[G0W0@ωB97X-D3(BJ)//ωB97X-D3(BJ)] gaseous Rh(hfac), name: (hexafluoroacetylacetonato)rhodium (remark: not checked against measurements; a ground state's spin is unsure): BE of occupied level 25 (levels counted from the highest, degeneracies grouped) = 20.8 eV, BE of occupied level 26 (levels counted from the highest, degeneracies grouped) = 21.9 eV, BE of occupied level 27 (levels counted from the highest, degeneracies grouped) = 23.6 eV, BE of occupied level 28 (levels counted from the highest, degeneracies grouped) = 24.5 eV, BE of occupied level 29 (levels counted from the highest, degeneracies grouped) = 25.4 eV, BE of occupied level 30 (levels counted from the highest, degeneracies grouped) = 32.5 eV
[RPBE on r2SCAN geometries] AlN(10-10):OH,H (OH on each top Al, H on each top N), recoil ejection of N from the surface, N recoil perpendicular to and away from the surface, site 3.08 Å below the outermost atom, 4 N–Al surface bonds, cell area 0.93 nm², 0 K (remark: not checked against measurements): unrelaxed removal energy of neutral N (all atoms fixed) = 10.89 eV
[HSE06] wurtzite ZnO (P6_3mc, hexagonal), In_Zn-H_i associate, net magnetization 1 μB (q = +1), 0 μB (q = 0), metastable geometry for q = 0 (remark: one charge is never the lowest (negative U); the pair isn't bound at some charges; such energies were too low in their lab check): vertical excitation energy from the defect level to the CBM, initial charge state 0 = 0.89 eV, Eem^vert (h⁺ capture, initial q = 0) = 1.65 eV
[B3LYP-D4/C-PCM] second transition state in the aqueous cleavage of the Si-O bond of SiF-O at a corner of the cube Si8O12, whose other corners bear H (a cluster model of SiO2) by acid hydrolysis with H3O⁺, 3 further explicit waters, etchant at 1 mol/L, associative path; at this point: Si-O breaks and 2 H transfers: Si-O bond distance (bond to the leaving group) = 2.008 Å, imaginary frequency (absolute value) = 529 cm^-1
[PBEsol ΔSCF on r2SCAN+rVV10 geometries] Ru(0001) surface with a monolayer of hydrogen adsorbed at fcc hollow sites, Si atom (in C8H22N2Si; bonded to H and 2 N, and to 2 Ru of the surface) of reacted SiH2(NHtBu)2 (turned into C8H23N2Si (with H from the slab, on Ru)), surface coverage 0.63 nm⁻² (remark: its lab check passed, but had no case like this; other products may be lower): Si 2p3/2 BE (vs. EF, one-point calibration to experiment) = 101.19 eV
[ωB97M-V/SMD//B3LYP-D4] cleavage of the Sc–O bond by H3PO4 in water for the ScCl2(H2O)-OSc(OH)2(H2O) cluster model of Sc2O3, extra explicit waters: 3, etchant: 1 M, path: new group binds to the metal first (remark: this method missed its lab check; the metal has fewer neighbors than in many solids, so may react far more easily than its film; the metal may hold too few waters; ωB97M-V's barriers on metals are below measured ones; forms with a further bridge, which can be much lower, were left out): gas-phase electronic contribution to ΔG‡ at 25 °C = -8.9 kJ mol⁻¹, implicit solvation contribution to the free energy barrier at 25 °C = 44.9 kJ mol⁻¹, zero-point correction to the Gibbs free energy barrier at 25 °C = 5.5 kJ mol⁻¹, thermal enthalpy component of the free energy barrier at 25 °C = -5.5 kJ mol⁻¹, entropic component of the activation free energy (−TΔS, 25 °C) = 10.2 kJ mol⁻¹
[PBEsol ΔSCF on r2SCAN+rVV10 geometries] bare anatase TiO2(101), surface Ti atom (bonded to 5 O, and to N of the adsorbate; 0.8 Å below the adsorbate-free surface's top heavy atom) beside intact adsorbed aniline, coverage 0.86 per nm² (remark: less sure, as electrons probably drifted into a level that the hole pulls down; less sure for a transition metal in a compound): Ti 2p3/2 chemical shift referenced to the substrate's own Ti 2p3/2 line = -0.13 eV
[HSE06 ΔSCF] Ge(001)–GeO2 interface, Ge atom (bonded to 1 O at 1.79 Å and 3 Ge at 2.47 to 2.51 Å; 1.5 Å from the defect's centre; 0.9 Å into the amorphous GeO2 from the interface) at an O vacancy (charge 0; 1.5 Å into the amorphous GeO2 from the interface) in a stack (remark: atoms' shifts narrowly missed their lab check; one small model of the interface): change in the same atom's Ge 2p binding energy on introducing the defect = -0.15 eV